DFT results

Compound & Symmetry & System & Method & Remark & Result \\
\hline
H3PO4-mediated Si–N bond hydrolysis in Si(CH3)3–NHSiH3 (SiCN cluster model) in water & - & 3 further explicit waters, etchant at 1 mol/L, direct path with no adduct & ωB97M-V/SMD//B3LYP-D4 & this method missed its lab check & Gibbs free energy of the reactant complex relative to the separated reactants at 25 °C 14.7 kJ/mol; transition-state free energy relative to infinitely separated reactants at 25 °C (Si–O bond forms as Si–N bond breaks, with H transfer) 47.9 kJ/mol; product-complex free energy at 25 °C, referenced to the free reactants -22.9 kJ/mol \\
Ru & P63/mmc, no. 194 & migration of the N interstitial, at the highest saddle for diffusion in three dimensions, N next to 3 Ru & r²SCAN & - & q_Bader(N) -0.99 e; N Bader volume 7.3 Å³ \\
Cr-doped polar orthorhombic ZrO2 (Pca2₁) with Cr on 18.8% of cation sites and charge-compensating vacancies on 4.69% of O sites & - & stress-free, one quasi-random Zr26Cr6O61 cell, single domain, axis 1 the long one and 3 along the polarization as counted from fluorite & r²SCAN & not checked against measurements; the polar phase is strongly distorted & elastic stiffness constant C11 253 GPa; elastic stiffness constant C22 353 GPa; elastic stiffness constant C33 334 GPa; elastic stiffness constant C23 115 GPa; elastic stiffness constant C13 78 GPa; elastic stiffness constant C12 110 GPa \\
CSL Σ3 asymmetric tilt grain boundary (110)/(114), common axis [1-10], in fcc iridium & - & - & RPBE & the same calculation in r2SCAN missed its lab check & γ_GB 1.035 J/m² \\
CuAl2 & I4/mcm & W on Al's site & PBEsol on r²SCAN geometries & not checked against measurements & W impurity formation energy, referenced to bulk W and bulk Al 1.36 eV \\
glassy InGaZnO4 & - & O atom (bonded to 1 In and 2 Zn; 3.60 Å from the defect) at interstitial H (charge +1; as a hydroxyl; nearest metals Zn at 2.4 Å, In at 2.7 Å, In at 2.9 Å, Zn at 2.9 Å and In at 2.9 Å) & r²SCAN & such values missed their lab check; a learned potential made the glass; includes a lasting rearrangement of the glass & ¹⁷O quadrupole coupling constant (C_Q) 5.22 MHz; quadrupole asymmetry parameter η 0.69 \\
the third transition state in the aqueous cleavage of the Ge-O bond of GeCl(OH)2-OGeH3 (a cluster model of GeO2) by acid hydrolysis with H3O⁺ & - & 3 further explicit waters, etchant at 1 mol/L, associative path; at this point: Ge-O breaks & ωB97M-V/SMD//B3LYP-D4 & - & Ge-O Wiberg bond order (bond to the leaving group) 0.19; IAO-derived charge of the germanium center 1.59 e; charge of the departing O atom in the intrinsic atomic orbital basis -0.81 e \\
HI on Si(100)-(2×1) with each dimer atom capped by a single Cl & - & coverage 0.85 per nm², intact & r²SCAN+rVV10 in VASP & not checked against measurements & adsorption energy, defined as E(adsorbate/surface) − E(surface) − E(free adsorbate) -0.18 eV \\
amorphous In-Ga-Zn oxide (In:Ga:Zn = 2:2:1) & - & O atom (bonded to 1 In, 1 Ga and 1 Zn; 3.74 Å from the defect) at interstitial H (charge -1; as a hydroxyl; nearest metals Ga at 2.4 Å, In at 2.4 Å, Zn at 2.5 Å, Zn at 2.7 Å and In at 3.1 Å) & r²SCAN & such values missed their lab check; a learned potential made the glass; metals trap two of the electrons, and in HSE06 such forms are almost never as stable as charge +1; includes a lasting rearrangement of the glass & ¹⁷O quadrupole coupling constant (C_Q) 5.86 MHz; quadrupole asymmetry parameter η 0.45 \\
neutral Ar atom interacting with a neutral K atom in vacuum & - & lowest electronic state found, relative to the separate atoms & scalar-relativistic LDA & not checked against measurements & interaction potential at an internuclear distance of 1 Å 92.17 eV; interaction potential at an internuclear distance of 1.1 Å 64.16 eV; interaction potential at an internuclear distance of 1.2 Å 46.76 eV; interaction potential at an internuclear distance of 1.3 Å 34.89 eV; interaction potential at an internuclear distance of 1.4 Å 25.46 eV; interaction potential at an internuclear distance of 1.5 Å 18.52 eV \\
O on As's site with added H near the interface of Al2O3 on As-terminated In0.5Ga0.5As(001) & - & 4.4 Å into the In0.5Ga0.5As from interface 1, the upper As-terminated (001) face of In0.5Ga0.5As against Al2O3 & HSE06 & one site in one model & net spin moment of the cell at charge 0 0.00 μ_B \\
hydroxylated monoclinic HfO2(-111), with 2.3 terminal OH and 2.3 bridging OH per nm² & - & surface Hf atom (bonded to 6 O, and to F of the adsorbate; 1.7 Å below the adsorbate-free surface's top heavy atom; Hf-O 1.96 to 2.56 Å, Hf-adsorbate F 2.33 Å) beside reacted NF3 (split into FN (on O) and 2 × F (on Hf)), coverage 0.76 per nm² & r²SCAN ΔSCF on r²SCAN+rVV10 geometries & its lab check passed, but had no case like this; other products may be lower; less sure for a transition metal in a compound & Hf 4f7/2 binding energy shift relative to the substrate peak 0.53 eV; Hf 4f7/2 CLS in the initial-state approximation, relative to the substrate peak 0.36 eV; Hf 4f7/2 XPS shift due to final-state effects, measured from the substrate's own peak 0.17 eV \\